{"formula": "quartz-type GeO2", "case": "magnesium interstitial", "xc": "DD-RSH-CAM", "remark": "a further charge may be stable; a lower state may be missing; this method missed its lab check", "upper limit of the stable charge-state range [e]": 2, "lowest stable charge state [e]": 0.00}
{"formula": "N_Si in free-standing monolayer MoSi2N4", "xc": "dielectric-dependent range-separated hybrid r2SCAN", "largest stable q (signed) [e]": 0.00, "most negative stable charge state [e]": -2}
{"formula": "bixbyite In2O3", "sg": "Ia-3", "case": "tantalum substitutional on indium, on the 24d site with 6 O neighbours at a mean 2.19 Å", "xc": "HSE06", "remark": "a further charge may be stable", "upper limit of the stable charge-state range [e]": 2, "lowest stable charge state [e]": 0.00}
{"formula": "GaAs", "case": "bromine substitutional on arsenic", "xc": "DD-RSH-CAM", "remark": "a further charge may be stable", "upper limit of the stable charge-state range [e]": 2, "lowest stable charge state [e]": 0.00}
{"formula": "diamond (C)", "case": "substitutional tungsten", "xc": "r2SCAN with HSE06 band edges", "upper limit of the stable charge-state range [e]": 2, "lowest stable charge state [e]": -1}
{"formula": "2H-WSe2", "case": "sodium substitutional on tungsten", "xc": "r2SCAN+rVV10 with HSE06 band edges", "upper limit of the stable charge-state range [e]": 0.00, "lowest stable charge state [e]": -2}
{"formula": "ceria (CeO2)", "case": "barium substitutional on cerium", "xc": "HSE06", "upper limit of the stable charge-state range [e]": 2, "lowest stable charge state [e]": -2}
{"formula": "rhombohedral BaTiO3", "sg": "R3m", "case": "Ge on Ba's site", "xc": "r2SCAN with HSE06 band edges", "remark": "a further charge may be stable", "upper limit of the stable charge-state range [e]": 2, "lowest stable charge state [e]": 0.00}
{"formula": "alpha-SnO", "sg": "P4/nmm", "case": "Bi on Sn's site", "xc": "r2SCAN+rVV10 with HSE06 band edges", "remark": "this method missed its lab check", "upper limit of the stable charge-state range [e]": 1, "lowest stable charge state [e]": 0.00}
{"formula": "orthorhombic Si2CN4", "sg": "Aea2", "case": "arsenic substitutional on carbon", "xc": "r2SCAN with HSE06 band edges", "remark": "a further charge may be stable; this method missed its lab check", "upper limit of the stable charge-state range [e]": 0.00, "lowest stable charge state [e]": -1}
{"formula": "alpha-Si3N4", "case": "gadolinium substitutional on silicon, on the 6c site with 4 N neighbours at a mean 1.74 Å", "xc": "HSE06", "remark": "not checked against measurements", "upper limit of the stable charge-state range [e]": 1, "lowest stable charge state [e]": -1}
{"formula": "ZrO2", "sg": "P42/nmc", "case": "Cl on O's site", "xc": "r2SCAN with HSE06 band edges", "remark": "a further charge may be stable; this method missed its lab check", "upper limit of the stable charge-state range [e]": 1, "lowest stable charge state [e]": -1}
{"formula": "cubic Y2O3", "case": "nitrogen interstitial", "xc": "DD-RSH-CAM", "remark": "a lower state may be missing; a further charge may be stable; this method missed its lab check", "upper limit of the stable charge-state range [e]": 3}
{"formula": "zinc-blende BP", "case": "antimony substitutional on boron", "xc": "r2SCAN with HSE06 band edges", "remark": "a further charge may be stable", "upper limit of the stable charge-state range [e]": 2, "lowest stable charge state [e]": 0.00}
{"formula": "zinc-blende Ge0.5Si0.5", "sg": "F-43m", "case": "magnesium interstitial", "xc": "DD-RSH-CAM", "remark": "a lower state may be missing; a further charge may be stable; this method missed its lab check", "upper limit of the stable charge-state range [e]": 2, "lowest stable charge state [e]": 0.00}
{"formula": "monoclinic ordered Ga0.125Al0.875N", "sg": "Cm", "case": "iron substitutional on aluminum, an ordered alloy, on the 2a site with 4 N neighbours at a mean 1.90 Å", "xc": "HSE06", "remark": "this method missed its lab check", "upper limit of the stable charge-state range [e]": 1, "lowest stable charge state [e]": -1}
{"formula": "cubic ordered InAs0.25P0.75", "sg": "P-43m", "case": "sodium interstitial, an ordered alloy", "xc": "r2SCAN+rVV10 with HSE06 band edges", "remark": "a lower state may be missing", "upper limit of the stable charge-state range [e]": 1, "lowest stable charge state [e]": 0.00}
{"formula": "ZnSe", "case": "boron substitutional on zinc", "xc": "DD-RSH-CAM", "remark": "a charge may not be stable; a further charge may be stable; this method missed its lab check", "upper limit of the stable charge-state range [e]": 1, "lowest stable charge state [e]": -1}
{"formula": "triclinic ordered Hf0.5Zr0.5O2", "sg": "P-1", "case": "tantalum interstitial, an ordered alloy", "xc": "DD-RSH-CAM", "remark": "a lower state may be missing; a further charge may be stable; this method missed its lab check", "upper limit of the stable charge-state range [e]": 5, "lowest stable charge state [e]": 0.00}
{"formula": "CuAu-ordered Ga0.5Al0.5As", "case": "ruthenium substitutional on aluminum, an ordered alloy", "xc": "DD-RSH-CAM", "upper limit of the stable charge-state range [e]": 1, "lowest stable charge state [e]": -2}
{"formula": "zinc-blende SiC", "case": "iron substitutional on silicon", "xc": "HSE06", "remark": "a charge may not be stable; this method missed its lab check", "upper limit of the stable charge-state range [e]": 2}
{"formula": "α-BeO", "case": "cobalt substitutional on beryllium", "xc": "r2SCAN with HSE06 band edges", "remark": "the carriers may be the host's own; a charge may not be stable; this method missed its lab check", "upper limit of the stable charge-state range [e]": 2}
{"formula": "In3AlAs4", "sg": "P-43m", "case": "interstitial Mg, an ordered alloy", "xc": "DD-RSH-CAM", "remark": "a further charge may be stable; a lower state may be missing; this method missed its lab check", "upper limit of the stable charge-state range [e]": 2, "lowest stable charge state [e]": 0.00}
{"formula": "Si2ON2", "sg": "Cmc21", "case": "interstitial Cu", "xc": "r2SCAN with HSE06 band edges", "remark": "a lower state may be missing; the carriers may be the host's own; a charge may not be stable; a further charge may be stable", "upper limit of the stable charge-state range [e]": 2}